Calculated properties

With r²SCAN, we obtain for NiRh₅Ga₆ in C2/m, No. 12 a Ga 4p orbital occupancy per atom of 2.1 and a normalized first moment of the occupied Ga 4p projected density of states about E_F of -4.83 eV.
With r2SCAN+U, we obtain for Cs3NpO2Cl4 in C2/c a Cs 5p orbital occupancy per atom of 6.0, a Cs 5p-band center vs. VBM (occupied states) of -7.34 eV, a Np 6d orbital occupancy per atom of 1.6, a Np 6d-band center vs. VBM (occupied states) of -3.41 eV, a Np 5f orbital occupancy per atom of 3.9 and a Np 5f-band center vs. VBM (occupied states) of -1.19 eV.
Calculations on NiPdTe3 in Cmc21 with r²SCAN yield a Ni 3d orbital occupancy per atom of 8.8, a normalized first moment of the occupied Ni 3d projected density of states about E_F of -2.31 eV, a Pd 4d orbital occupancy per atom of 9.2, a normalized first moment of the occupied Pd 4d projected density of states about E_F of -3.39 eV, a Te 5s orbital occupancy per atom of 1.9 and a normalized first moment of the occupied Te 5s projected density of states about E_F of -12.00 eV.
With r2SCAN+U, we obtain for CeZr₂MoO₈ in Cmmm, No. 65 a Mo 4d orbital occupancy per atom of 3.6, a Mo 4d-band center vs. VBM (occupied states) of -3.58 eV, an O 2p orbital occupancy per atom of 4.8 and an O 2p-band center vs. VBM (occupied states) of -3.39 eV.
Calculations on C15H18N2O4S in P-1 with r2SCAN+rVV10 yield a C 2p orbital occupancy per atom of 2.8, a C 2p-band center vs. VBM (occupied states) of -4.82 eV, a H 1s orbital occupancy per atom of 0.7, a H 1s-band center vs. VBM (occupied states) of -5.50 eV, an O 2p orbital occupancy per atom of 4.7 and an O 2p-band center vs. VBM (occupied states) of -3.31 eV.
With r2SCAN+U, we obtain for NaInPu₂Cl₈ in P2/m, No. 10 an In 5s orbital occupancy per atom of 1.9, an In 5s-band center vs. VBM (occupied states) of -1.84 eV, an In 5p orbital occupancy per atom of 0.7, a Pu 6d orbital occupancy per atom of 1.7, a Pu 5f orbital occupancy per atom of 5.2 and a Pu 5f-band center vs. VBM (occupied states) of -0.96 eV.
With r²SCAN, we obtain for Ba₃La₂Ge₄ in P2₁/c, No. 14 a Ba 5p orbital occupancy per atom of 5.9, a Ba 5p-band center vs. VBM (occupied states) of -13.98 eV, a La 5d orbital occupancy per atom of 2.1, a La 5d-band center vs. VBM (occupied states) of -2.02 eV, a La 4f orbital occupancy per atom of 0.2 and a La 4f-band center vs. VBM (occupied states) of -1.20 eV.
With r2SCAN+U, we obtain for tavorite LiCo(SO₄)F a F 2p orbital occupancy per atom of 5.8 and a F 2p-band center vs. VBM (occupied states) of -3.93 eV.